* Gd7TiV7SiO32 (Fmm2), (100) surface: r2SCAN meta-GGA E_surf 0.6 J/m^2
* Al7Lu8SbO24 (P-1): r2SCAN meta-GGA formation energy from the elements -3.4 eV atom⁻¹
* Ti6KC4O4 (P21/m): r2SCAN meta-GGA net spin moment 0.0 μB/atom
* Al4NiFe4Mn (R3m), neutral missing iron atom, Fe-rich regime: r2SCAN meta-GGA E_form 0.0 eV